Computed values

With DFT (r2SCAN), we obtain for SrCo2Al9 (#191) a net spin moment of 0.0 μB/atom. Calculations on LiRhSeS (P3m1) with DFT (PBE) yield a net spin moment of 0.0 μB/atom.